At the transition-state theory on rev-vdW-DF2//r2SCAN+rVV10 level, the reaction O-H* + Ni(dmap)2 → O-Ni(dmap)* + Hdmap (Ni(dmap)2 = bis(1-dimethylamino-2-propoxo)nickel) on amorphous SiO2 with 4.1 OH/nm² (A = 1.45 nm², P = 10 Pa) (remark: this method missed its lab check on sticking probabilities; a spin crossing wasn't calculated; a structure isn't fully relaxed; an unconfirmed saddle; its electronic state is in doubt; one patch of a glass that a learned potential made; the path was followed in a higher electronic state; the slab has a lower form; with estimated vibrations) shows a Arrhenius activation energy of the reaction from the adsorbed state (250 °C) of 0.57 eV, a log10 of the rate constant of the reaction from the adsorbed state in s⁻¹ (250 °C) of 4.3, a log10 of the reverse rate constant in s⁻¹ (250 °C) of 11.7 and a log10 of the reaction probability per collision (250 °C) of -0.1.
At the transition-state theory on ωB97M-V//r2SCAN+rVV10 level, the reaction C6H6N* + H2O → aniline + OH* at a full inhibitor layer of aniline (bound by aniline + OH* → C6H6N* + H2O; 4.2 per nm²) on amorphous HfO2 with 6.7 OH/nm² (A = 1.19 nm², P = 10 Pa) (remark: r2SCAN+rVV10 missed its lab check on layers' densities and losses; a higher saddle may lie on the way; one patch of a glass that a learned potential made) shows a Arrhenius activation energy of the reaction from the adsorbed state (250 °C) of 0.75 eV, a log10 of the rate constant of the reaction from the adsorbed state in s⁻¹ (250 °C) of 5.2, a log10 of the reverse rate constant in s⁻¹ (250 °C) of 8.6 and a log10 of the reaction probability per collision (250 °C) of -2.3.